Computed values

Q: What does PBEsol give for rhombohedral intermetallic SrAgIn2 in #160?
A: The B0 is 42 GPa.

Q: What does PBEsol give for rhombohedral Cu3VSSe3 in #160?
A: The B0 is 44 GPa.

Task: estimate the PET-OMat-S (machine-learned potential) result for In2GaP2Sb in P3m1.
Answer: B0 49 GPa

Task: estimate the PET-OMat-S (machine-learned potential) result for trigonal SrSnTeO6 in #149.
Answer: B0 88 GPa

Q: What does PBEsol give for tetragonal Li2GaAlSe4 (lithium gallium aluminum selenide) in #121?
A: The B0 is 42 GPa.

Task: estimate the PET-MAD-S 1.6 (machine-learned potential) result for monoclinic PbGe2Br6 in #12.
Answer: B0 3 GPa

Q: What does PET-OMat-S (machine-learned potential) give for cubic intermetallic Zr2RuRh in #225?
A: The B0 is 169 GPa.

Task: estimate the PBEsol result for cubic intermetallic ZrPt2In in #225.
Answer: B0 182 GPa

Task: estimate the PBEsol result for tetragonal intermetallic TaZnGa2 in #123.
Answer: B0 139 GPa

Task: estimate the PET-OMAD-S (machine-learned potential) result for Ga2Al3P3As2 in Imm2.
Answer: B0 75 GPa

Q: What does PET-OMAD-S (machine-learned potential) give for monoclinic Zr6Ni2ON in #12?
A: The B0 is 149 GPa.

Q: What does PBEsol give for LuScSi2O7 in C2?
A: The B0 is 158 GPa.

Q: What does MACE-MPA-0 (machine-learned potential) give for monoclinic SnPbGe10 (tin lead germanide) in #8?
A: The B0 is 60 GPa.

Task: estimate the PBEsol result for rhombohedral BaIn2P2 (barium indium phosphide) in #166.
Answer: B0 53 GPa

Task: estimate the PBEsol result for La2PdCuGe2 in P-6m2.
Answer: B0 88 GPa

Q: What does PBEsol give for orthorhombic Y2GeSi2 in #71?
A: The B0 is 86 GPa.

Q: What does SevenNet-0 (machine-learned potential) give for Ba2GaAl7 in P-4m2?
A: The B0 is 44 GPa.

Q: What does PBEsol give for rhombohedral intermetallic Ca2Pt3Sn in #166?
A: The B0 is 124 GPa.

Task: estimate the PBEsol result for Zr3Ti6C2N in C2/m.
Answer: B0 137 GPa

Task: estimate the PET-OMAD-S (machine-learned potential) result for tetragonal Ga4SnSb2Se in #121.
Answer: B0 47 GPa

Task: estimate the PBEsol result for cubic Cs3TeO4H in #215.
Answer: B0 19 GPa

Task: estimate the MACE-MPA-0 (machine-learned potential) result for monoclinic Zr2P2O in #12.
Answer: B0 78 GPa

Task: estimate the EAM (force field) result for trigonal intermetallic Ag2Al7 in #162.
Answer: B0 94 GPa

Q: What does PBEsol give for cubic CsK2As (cesium potassium arsenide) in #225?
A: The B0 is 16 GPa.